DFT (PBEsol) run on MnFe6Al5 [No. 65], -3% biaxial strain in the (001) plane, other dimensions held finished: density of states within about 0.4 eV of the Fermi level = 1.161 states/eV per atom, spin polarisation near the Fermi level = -3.45 %, largest spin moment on one atom = 1.482 μB, energy relative to the unstrained cell = 31.10 meV/atom, mean in-plane stress, positive in tension = -15.15 GPa